Calculated properties

F on O's site next to F on O's site in theta-Al2O3 [C2/m] (charge -1, spin 1/2, on the O site with 3 Al at a mean 1.83 Å and the O site with 3 Al at a mean 1.79 Å, about C1 symmetry, nucleus: Al with 5 O at 1.88 to 2.04 Å, 2.86 Å from the atom with the most spin) was studied in DD-PBE0 on HSE06 geometries (remark: the isotropic part lacks core polarization), where its isotropic ²⁷Al HFCC equals 558 MHz and its ²⁷Al dipolar hyperfine coupling b (A_∥ = a_iso + 2b) equals 20.8 MHz.
Within DD-PBE0 on HSE06 geometries, a Hf–Zr defect pair (Hf_Al–Zr_Al) in wurtzite AlN [P6_3mc, hexagonal] (charge -1, spin 1/2, about Cs symmetry, nucleus: Al with 4 N at 1.83 to 1.90 Å, 3.22 Å from the atom with the most spin, mean of 2 alike) (remark: the isotropic part lacks core polarization) is found to have an isotropic ²⁷Al HFCC of 23.3 MHz and a ²⁷Al dipolar hyperfine coupling b (A_∥ = a_iso + 2b) of 1.35 MHz.